Simulation summary

CaMnO3 (I4/mmm) by r2SCAN+U => field gradient Vzz (Mn) -0.50 ×10²¹ V/m², field gradient's asymmetry (Mn) 0.32, quadrupole coupling size (Mn) 4.03 MHz, highest NQR line (Mn) 1.18 MHz